Compound & Space group & Method & Result \\
\hline
MgBeC & P63/mmc & HSE & calculated E$_g$^dir 2.52 eV \\
monoclinic Sr$_2$HfGeO$_6$ & C2/m, No. 12 & HSE06+D3 & calculated E$_g$^dir 6.64 eV; crystallographic density D$_x$ 7.24 g/cm^3 \\
monoclinic Na$_2$BaCu$_2$As$_2$ & Pm, No. 6 & HSE & calculated E$_g$^dir 1.25 eV \\
tetragonal Rb$_4$TeO$_5$ & I4, No. 79 & r2SCANh & calculated E$_g$^dir 3.18 eV; calculated band gap in the presence of spin-orbit coupling 3.18 eV; crystallographic density D$_x$ 4.50 g/cm^3; energy above the lowest-energy combination of other phases 16 meV/atom \\
orthorhombic aluminum thiophosphate & P222, No. 16 & HSE & calculated E$_g$^dir 3.86 eV \\
trigonal Mg$_2$ZrC$_2$ & P$\bar{3}$m1, No. 164 & HSE & calculated E$_g$^dir 1.38 eV \\
SrAl2Se4 & I-4 & HSE & calculated E$_g$^dir 3.95 eV \\
hexagonal Na$_3$OI & P6$_3$/mmc, No. 194 & HSE & calculated E$_g$^dir 1.59 eV \\